DFT results

Nb$_{2}$TiSiC$_{4}$ (space group P3m1), uniaxial [11-20] strain of +2.4%; r2SCAN; cell volume per atom: 13.0 Å³/atom
AlGaSnI$_{6}$ (space group R3); LDA; cell volume per atom: 35.8 Å³/atom